Zn0.35Cd0.65SnAs2 (space group I-42d), random substitutional alloy; r2SCAN+rVV10; volume per atom 26.9 Å³ per atom
anorpiment (As2S3), As on the S site (AsS), Wyckoff site 2i, x = 0.5, y = 0.12, z = 0.76; r2SCAN+rVV10 with HSE06 band edges; luminescence band width at 300 K for capture of a hole by the defect with charge -1 0.38 eV
tetragonal InNi2Nd2 (space group P4/mbm), (201) facet, Ni termination above Nd; r2SCAN meta-GGA; average surface stress (f_xx + f_yy)/2 (positive in tension) 1.0 N/m
chalcopyrite GaAgS2, substitutional Sr on the Ag site (SrAg); r2SCAN with HSE06 band edges; trap level E_t − E_v (+/0) 2.22 eV; trap depth E_c − E_t (+/0) 0.03 eV
Y3AgAu2In3 (space group P-62m), (11-21) surface, ending in 2 Au over 2 Y; r2SCAN meta-GGA; WF 3.62 eV
double perovskite PtZnLa2O6, substitutional Eu on the La site (EuLa), Δμ at the growth limit of lowest defect ΔH_f; r2SCAN with HSE06 band edges; defect formation energy E^f for a mid-gap Fermi level 0.16 eV
Ba3CaPdO6 (space group R-3c), (02-21) surface, ending in O over O and Ba, from the bulk band edges; HSE06 hybrid DFT; electron affinity (EA) 1.70 eV
monoclinic Zn2MgSe3 (space group Cc), Mg-site vacancy (VMg); r2SCAN with HSE06 band edges; zero-phonon energy for electron capture at a centre of charge -1 1.38 eV; relaxation energy for electron capture in charge state -1 0.42 eV; mean phonon energy E_ph for capture of an electron by the -1 charge state 22 meV; lower bound to the Huang-Rhys S factor for electron capture at a centre in charge state -1 18.7; classical ΔE_b for nonradiative electron capture at charge -1 0.55 eV; luminescence peak if a centre of charge -1 captures an electron radiatively 0.96 eV